DFT results

According to PBE, KCrP$_2$S$_7$ [C2] has a highest spin magnetic moment among all atomic sites of 2.611 μ_B. According to LDA, a neutral N self-interstitial in molybdenum mononitride [P6$_3$/mmc] (32 atoms per supercell) has a largest host-atom relaxation distance of 0.481 Å. At the PBE level, CaLiAs [P$\bar{6}$2m] shows a calculated direct band gap of 1.260 eV. At the PBE level, a neutral missing Se atom in Sn$_3$Se$_2$Te [P$\bar{3}$m1] (24 atoms per supercell) shows a calculated energy separation between the highest filled and lowest empty states of 0.000 eV. At the PBE level, a neutral missing As atom in wurtzite aluminum arsenide [P6$_3$mc] (36 atoms per supercell) (remark: doubtful) shows a total magnetic moment per cell of 0.248 μ_B and a highest spin magnetic moment among all atomic sites of 0.014 μ_B. According to MS2, Si$_4$GeC [Pm] has a calculated VBM–CBM gap of 0.0 eV. According to PBEsol, Pb-site As in TaPbS$_2$ [P6$_3$/mmc] (substitution level 1/8) has a lattice parameter along the a axis of 3.312 Å, a c-axis length of 17.69 Å and a relative change in volume per atom of -1.311 %. At the PET-OMat-S (machine-learned potential) level, Ta-site Hf in TaSiAs [P4/nmm] (substitution level 1/8) shows a substitution energy of -0.6 eV. According to PET-OMat-S (machine-learned potential), Pt6NiIrSi8 [Cm] has an E$_f$ of -0.7 eV/atom. According to PBE+D3(BJ), a sheet of ordered GaSe$_{0.5}$S$_{0.5}$ [R3m] (3L) has a cleavage energy E$_{cl}$ of 0.3 J m⁻². At the PBE level, the (110) Fe$_3$Co$_2$Pt surface [P4/mmm] (7.8 Å thick layer) shows a surface energy of 2.2 J m⁻². At the LDA level, the (100) rutile germania surface (13.3 Å thick layer) (remark: doubtful: it includes the strain energy of another functional's geometry) shows a surface energy of 1.3 J m⁻². According to PBE, the (11-20) surface of Ga2PSb [P3m1] (4.1 Å film) has a surface energy of 0.3 J m⁻². At the MACE-MPA-0 (machine-learned potential) level, YAl3N4 [Cm] shows an atomic volume of 13 A^3/atom. At the rev-vdW-DF2 level, the (110) SnSi$_2$ surface [Imma] (film thickness: 5.8 Å, termination: H) (remark: doubtful: it includes the strain energy of another functional's geometry) shows an E$_{surf}$ with the bulk solid and H$_2$ molecules as reference states of 0.240 J m⁻². According to r2SCAN+D3(BJ), a sheet of W$_2$MoS$_5$Se (remark: doubtful) has an E$_{vac}$ − E$_{VBM}$ of 6.0 eV. At the PBE level, NiAs-type chromium monotelluride shows a magnetic moment per atom of 1.8 μB/atom. In experiments on it, the saturation moment per atom is 1.25 μB. At the PBEsol level, O-site F in cuprite-type silver(I) oxide (substitution level 1/8) shows a lattice parameter along the a axis of 4.763 Å, an average of the 4 shortest interatomic distances from the doping site of 2.200 Å and a relative change in volume per atom of 3.023 %. According to PET-MAD-S 1.6 (machine-learned potential), the (100) surface of Au2Cu2InSn [I4mm] (4.0 Å film) has a surface energy of 0.9 J m⁻². According to HSE06@PBE, a sheet of Sb2Se2Te [R3m] (2 layers) has a calculated VBM–CBM gap of 0.6 eV. At the PBE level, TaCu [R$\bar{3}$m] shows an E$_f$ of 0.3 eV/atom. According to PBE, neutral S on the Li site (site 2 of 4) in ordered Na$_{0.5}$Li$_{0.5}$S [P3m1] (48 atoms per supercell) has an average outward displacement of the defect's nearest neighbors of 0.182 Å and a largest host-atom relaxation distance of 0.291 Å. According to LDA, a sheet of tetragonal iron(II) telluride (3L) has a density of states within about 0.2 eV of the Fermi energy of 0.801 states/eV per atom, a spin polarization near E$_F$ of 8.33 % and a highest spin magnetic moment among all atomic sites of 2.080 μ_B. At the HSEsol level, ordered RbAl$_{0.5}$Ga$_{0.5}$O$_2$ [I$\bar{4}$m2] shows a calculated VBM–CBM gap of 4.6 eV. According to HSE06@PBE, a sheet of W2Se3S [Cm] (1 layer) has an E$_{vac}$ − E$_{VBM}$ of 5.3 eV. According to r2SCAN, the (11$\bar{2}$0) HfOTe surface [P3m1] (3.5 Å thick layer) (remark: doubtful: it includes the strain energy of another functional's geometry) has a surface energy of 0.2 J m⁻². At the PBEsol level, substitutional Mo in bcc iron (substitution level 1/32) (remark: doubtful) shows a lattice parameter along the a axis of 2.802 Å, an average of the 8 shortest interatomic distances from the doping site of 2.460 Å and a relative change in volume per atom of 1.627 %. At the r2SCAN+D3(BJ) level, a sheet of ordered W$_{0.5}$Mo$_{0.5}$S$_{0.5}$Se$_{1.5}$ [Pmn2$_1$] (1-layer-thick film) shows a calculated VBM–CBM gap of 1.6 eV. According to PET-OMat-S+D3(BJ) (machine-learned potential), a neutral Al vacancy (site 3 of 5) in Al5P4As [R3m] (30-atom cell, from the pure elements) has a formation enthalpy of 5.1 eV. At the PBE+D3(BJ) level, Sb-site Pb (site 3 of 5) in BiSb$_5$Te$_6$ [P3m1] (substitution level 1/15) (remark: doubtful) shows a substitution energy of -0.2 eV. According to r2SCAN, Pt-site Ga in Ir$_7$Pt [Cmmm] (substitution level 1/4) has a substitution energy of -0.8 eV. According to rev-vdW-DF2, a neutral missing Te atom (next to 3 Mo) in PtMoTe$_4$ [P$\bar{6}$m2] (24 atoms per supercell) has a density of states within about 0.4 eV of the Fermi energy of 0.593 states/eV per atom.